Calculated properties

HSE06 ΔSCF on r2SCAN+rVV10 geometries predicts that a surface Zn atom (bonded to 4 O, and to O of the adsorbate; 1.1 Å below the adsorbate-free surface's top heavy atom) beside adsorbed atomic O on hydroxylated wurtzite ZnO(0001), with 5.6 bridging OH per nm² (coverage 0.92 per nm²) (remark: the slab has an unscreened polarization field; the slab's own field lowers the top's lines by roughly 0.2 eV against the substrate's; a bond of the surface opens) has a Zn 2p3/2 BE shift from the substrate signal of 0.35 eV.